First-principles data

When SrSnO3 (space group Cmcm) is calculated with r2SCAN shifted to the HSE06 gap, the photon energy hν at the 1 per micron onset of direct absorption is 4.16 eV, the calculated excess of the optical onset over the energy gap is 0.03 eV, the photon energy hν at the 10 per micron onset of direct absorption is 5.19 eV, the α at 589 nm (direct transitions only) is 0.00 per μm and the theoretical maximum power conversion efficiency of a 0.5 μm thick solar cell from direct absorption is 0.0 %.
When BiAtCl2 (space group C2/m) is calculated with r2SCAN+rVV10 shifted to the HSE06 gap, the photon energy hν at the 1 per micron onset of direct absorption is 3.12 eV, the calculated excess of the optical onset over the energy gap is 0.19 eV, the photon energy hν at the 10 per micron onset of direct absorption is 3.46 eV, the α at 589 nm (direct transitions only) is 0.00 per μm and the theoretical maximum power conversion efficiency of a 0.5 μm thick solar cell from direct absorption is 3.5 %.
We ran r2SCAN+rVV10 shifted to the HSE06 gap on Ca3Se2S (space group P-3m1) and found that its photon energy hν at the 1 per micron onset of direct absorption is 3.95 eV, its calculated excess of the optical onset over the energy gap is 0.95 eV, its photon energy hν at the 10 per micron onset of direct absorption is 4.11 eV, its α at 589 nm (direct transitions only) is 0.00 per μm and its theoretical maximum power conversion efficiency of a 0.5 μm thick solar cell from direct absorption is 0.0 %.
When Cs2ZnZr2F12·6H2O (space group P21/c) is calculated with r2SCAN shifted to the HSE06 gap, the photon energy hν at the 1 per micron onset of direct absorption is 8.15 eV, the calculated excess of the optical onset over the energy gap is 0.47 eV, the photon energy hν at the 10 per micron onset of direct absorption is 9.28 eV, the α at 589 nm (direct transitions only) is 0.00 per μm and the theoretical maximum power conversion efficiency of a 0.5 μm thick solar cell from direct absorption is 0.0 %.
We ran r2SCAN+U shifted to the HSE06 gap on CaLa2CoO6 (space group P-1) and found that its photon energy hν at the 1 per micron onset of direct absorption is 3.25 eV, its calculated excess of the optical onset over the energy gap is 0.21 eV, its photon energy hν at the 10 per micron onset of direct absorption is 3.59 eV, its α at 589 nm (direct transitions only) is 0.00 per μm and its theoretical maximum power conversion efficiency of a 0.5 μm thick solar cell from direct absorption is 2.4 %.
When C7H10N2 (space group P2_1/c) is calculated with r2SCAN+rVV10 shifted to the HSE06 gap, the photon energy hν at the 1 per micron onset of direct absorption is 4.40 eV, the calculated excess of the optical onset over the energy gap is 0.10 eV, the photon energy hν at the 10 per micron onset of direct absorption is 4.42 eV, the α at 589 nm (direct transitions only) is 0.00 per μm and the theoretical maximum power conversion efficiency of a 0.5 μm thick solar cell from direct absorption is 0.0 %.
When TlSc(SeO4)2 (space group C2/m) is calculated with r2SCAN shifted to the HSE06 gap, the photon energy hν at the 1 per micron onset of direct absorption is 5.35 eV, the calculated excess of the optical onset over the energy gap is 0.25 eV, the photon energy hν at the 10 per micron onset of direct absorption is 6.17 eV, the α at 589 nm (direct transitions only) is 0.00 per μm and the theoretical maximum power conversion efficiency of a 0.5 μm thick solar cell from direct absorption is 0.0 %.
We ran r2SCAN shifted to the HSE06 gap on NdV2O6(IO3) (space group Pbcm) (remark: 4f levels left out) and found that its photon energy hν at the 1 per micron onset of direct absorption is 3.99 eV, its calculated excess of the optical onset over the energy gap is 0.09 eV, its photon energy hν at the 10 per micron onset of direct absorption is 4.39 eV, its α at 589 nm (direct transitions only) is 0.00 per μm and its theoretical maximum power conversion efficiency of a 0.5 μm thick solar cell from direct absorption is 0.0 %.
When K2CaThSe4 (space group P2/m) is calculated with r2SCAN+rVV10 shifted to the HSE06 gap, the photon energy hν at the 1 per micron onset of direct absorption is 3.38 eV, the calculated excess of the optical onset over the energy gap is 0.61 eV, the photon energy hν at the 10 per micron onset of direct absorption is 3.66 eV, the α at 589 nm (direct transitions only) is 0.00 per μm and the theoretical maximum power conversion efficiency of a 0.5 μm thick solar cell from direct absorption is 2.3 %.
We ran r2SCAN+rVV10 shifted to the HSE06 gap on C12H20F2GeN2O2 (space group C2/c) and found that its photon energy hν at the 1 per micron onset of direct absorption is 6.23 eV, its calculated excess of the optical onset over the energy gap is 0.01 eV, its photon energy hν at the 10 per micron onset of direct absorption is 6.38 eV, its α at 589 nm (direct transitions only) is 0.00 per μm and its theoretical maximum power conversion efficiency of a 0.5 μm thick solar cell from direct absorption is 0.0 %.
We ran r2SCAN+rVV10 shifted to the HSE06 gap on C14H20Br2O2 (space group P2_1/c) and found that its photon energy hν at the 1 per micron onset of direct absorption is 4.33 eV, its calculated excess of the optical onset over the energy gap is 0.07 eV, its photon energy hν at the 10 per micron onset of direct absorption is 4.33 eV, its α at 589 nm (direct transitions only) is 0.00 per μm and its theoretical maximum power conversion efficiency of a 0.5 μm thick solar cell from direct absorption is 0.0 %.
We ran r2SCAN shifted to the HSE06 gap + SOC on Cs2K3TlBr6 (space group C2/m) and found that its photon energy hν at the 1 per micron onset of direct absorption is 4.45 eV, its calculated excess of the optical onset over the energy gap is 0.01 eV, its photon energy hν at the 10 per micron onset of direct absorption is 4.64 eV, its α at 589 nm (direct transitions only) is 0.00 per μm and its theoretical maximum power conversion efficiency of a 0.5 μm thick solar cell from direct absorption is 0.0 %.